Computed values

B at the Σ11 (113)[1-10] symmetric tilt grain boundary of fcc Ir (one solute per 0.86 nm² of boundary area) was studied in r²SCAN (remark: not checked against measurements), where its free-surface segregation energy, ΔE_seg^FS, relative to interstitial solute in bulk Ir, for the lowest-energy site on either fracture surface (negative = segregation favored) equals -2.08 eV.